Calculated properties

Task: estimate the r²SCAN shifted to the HSE06 gap result for Ru2ZrGe [Fm-3m].
Answer: refractive index extrapolated to infinite wavelength 5.04, optical permittivity ε_opt 25.4, refractive index n (λ = 589 nm) 5.37, optical absorption edge at 1 μm⁻¹ (direct transitions only) 0.70 eV, calculated excess of the optical onset over the energy gap 0.06 eV and optical absorption edge at 10 μm⁻¹ (direct transitions only) 1.53 eV

Task: estimate the r2SCAN result for IrW₃Ta₄ [Pmmm].
Answer: mean atoms-in-molecules (AIM) basin volume for Ta 14.1 Å^3, mean atoms-in-molecules (AIM) basin volume for W 18.6 Å^3 and mean atoms-in-molecules (AIM) basin volume for Ir 20.9 Å^3

Task: estimate the r2SCAN result for PdCe₂Si₃ [P6/mmm].
Answer: N(E_F) 0.66 per eV per atom

Q: What does HSE06 give for YSbS [P4/nmm]?
A: The calculated band-gap energy is 0.0 eV.

Task: estimate the r2SCAN result for Nb2Ge [I4/mmm].
Answer: N(E_F) 0.49 per eV per atom

Task: estimate the r2SCAN result for Pb₈O₁₃As₂ [C2/m].
Answer: mean atoms-in-molecules (AIM) basin volume for Pb 25.7 Å^3, mean atoms-in-molecules (AIM) basin volume for As 8.0 Å^3 and mean atoms-in-molecules (AIM) basin volume for O 14.9 Å^3

Q: What does r2SCAN give for AgTl₃Na₄O₈ [C2/m]?
A: The mean Bader charge on sodium atoms is 0.87 e, the mean Bader charge on thallium atoms is 1.50 e, the mean Bader charge on silver atoms is 1.14 e and the mean Bader charge on oxygen atoms is -1.14 e.

Q: What does r²SCAN+U give for BaFeAtO6 [P312]?
A: The electron effective mass m* is 0.86 m_e.

Q: What does r2SCAN give for Sc4CS [Imma]?
A: The principal EFG component V_zz at the C site is -0.33 ×10²¹ V/m², the asymmetry parameter of the electric field gradient at C is 0.50, the principal EFG component V_zz at the S site is -1.78 ×10²¹ V/m², the asymmetry parameter of the electric field gradient at S is 0.37, the size of the S NMR quadrupolar coupling C_Q is 2.99 MHz and the highest NQR transition frequency for S is 1.53 MHz.

Task: estimate the r2SCAN result for NpMg₃Rb₂F₁₂ [R3̄m].
Answer: distance between the nearest magnesium and fluorine atoms 1.95 Å, distance between the nearest neptunium and fluorine atoms 2.27 Å and distance between the nearest rubidium and fluorine atoms 2.73 Å

Task: estimate the r2SCAN result for Ir₂CrNb [P4/mmm].
Answer: T_N 392 K, T_MFA 594 K and largest spin-wave velocity 57 km s⁻¹

Q: What does HSE06 give for B₈O [Cm]?
A: The bandgap calculated with spin–orbit coupling (SOC) is 3.15 eV.